Simulation summary

Calculations on ordered CdTe₀.₅Se₀.₅ (space group P4̄m2, no. 115) with BLYP+D3(BJ)+SOC yield an energy relative to the composition-weighted average of CdTe and CdSe in their F4̄3m forms of 11.52 meV/atom.